Calculated properties

Sn2TaZrS8 (P2/m, No. 10) | MS-B86bl (remark: doubtful: it includes the strain energy of another functional's geometry) | enthalpy of formation: -0.71 eV atom⁻¹
BiCd2SbO6 (R-3, No. 148) | TASK | calculated band gap Eg: 2.77 eV
La5InSe4 (I4/m), +2% uniaxial strain along [110] | r2SCAN meta-GGA | DOS near EF (about ±0.2 eV): 0.452 states/eV per atom | E_strained − E_unstrained: 2.971 meV/atom | uniaxial stress (tension positive): 1.617 GPa
KBa2O6I (R-3) | r2SCAN50 | lowest photon energy hν with α ≥ 10 μm⁻¹: 9.555 eV | reflectance at 589 nm: 6.073 % | index of refraction at 589 nm: 1.654 | optical constant k at λ = 589 nm: 0.000 | index of refraction at 193 nm: 1.757 | optical constant k at λ = 193 nm: 0.000
Ti3FePdNi3 (P4mm) | HSE06 hybrid DFT (remark: doubtful: it includes the strain energy of another functional's geometry) | enthalpy of formation: -0.33 eV atom⁻¹
Ni3Fe (I4/mmm, No. 139), cell parameters taken from FePd3 | HSEsol | DOS near EF (about ±0.2 eV): 0.341 states/eV per atom | spin polarization near EF: -29.49 % | maximum local spin moment: 3.588 μB; vs experimental value: unstrained Ni3Fe (phase not stated): ordered moment = 2.97 μB (for Fe, ordered alloy, order about 0.9 assumed, neutron diffraction)
W2MoSe6 (P-6m2), -1.5% biaxial strain in the (0001) plane | rev-vdW-DF2 (remark: doubtful) | orientationally averaged effective hole mass (harmonic average): 0.646 m_e
NbTi3P2 (I4mm) | r2SCAN meta-GGA | arithmetic mean of the Voigt and Reuss shear moduli: 95.15 GPa | Hill-averaged Young's modulus: 241.4 GPa | C11: 254.2 GPa | C12: 136.2 GPa | C13: 108.6 GPa | C33: 359.2 GPa
EuIr2Sb2 (I4/mmm) | HSE06 hybrid DFT | net spin moment: 1.42 μ_B/atom
rhombohedral perovskite lanthanum chromite, under biaxial strain of +3% in the (10-10) plane | HSE06 hybrid DFT | calculated band gap Eg: 4.37 eV; vs experimental value: unstrained LaCrO3 (Pnma): band gap = 3.21 eV (powder)
Nb3TiCN3 (P3m1, No. 156) | r2SCAN meta-GGA | cell volume per atom: 10.7 Å³/atom
Ni7Co (P-6m2, No. 187) | DFT-LDA | cell volume per atom: 10.1 Å³/atom